Computed values

When CoAl (P6_3/mmc) is calculated with DFT-PBEsol, the electronic DOS in a window of about ±0.2 eV centered on the Fermi energy is 0.816 states/eV per atom, the spin polarisation in the vicinity of the Fermi level is -22.81 %, the largest local magnetic moment (spin contribution) is 0.584 Bohr magnetons, the isotropically averaged Drude plasma energy is 5.415 eV, the basal-plane Drude plasma energy ħω_p is 4.427 eV and the free-carrier plasma energy in the c direction is 6.984 eV.
We ran DFT (LDA) on BaGe (P6_3/mmc) (wurtzite-type initial configuration) and found that its electronic DOS in a window of about ±0.2 eV centered on the Fermi energy is 2.530 states/eV per atom and its relative energy vs. the Cmcm polymorph is 914.9 meV atom⁻¹.
We ran AM05 on Ta2NbC3 (I4/mmm) and found that its electronic DOS in a window of about ±0.2 eV centered on the Fermi energy is 0.277 states/eV per atom.
We ran DFT (LDA) on CuAl2-type Zr2Ni (uniaxial strain ε = -1.5% along [100]) and found that its electronic DOS in a window of about ±0.2 eV centered on the Fermi energy is 1.088 states/eV per atom.
We ran DFT-r2SCAN on Hf4AlSiC2 (Pm) (at 20 GPa) and found that its electronic DOS in a window of about ±0.2 eV centered on the Fermi energy is 0.239 states/eV per atom.
When NiAs-type TiAs is calculated with DFT-r2SCAN, the electronic DOS in a window of about ±0.2 eV centered on the Fermi energy is 0.792 states/eV per atom and the mean carrier speed at the Fermi energy is 2.779 10⁵ m/s.
We ran DFT (LDA) on MoS2 (P-3m1) (at the lattice parameters of MoSe2) and found that its electronic DOS in a window of about ±0.2 eV centered on the Fermi energy is 0.435 states/eV per atom.
We ran DFT-PBE on RhCu2Al3 (Fmm2) (2.5 GPa) and found that its electronic DOS in a window of about ±0.2 eV centered on the Fermi energy is 0.375 states/eV per atom.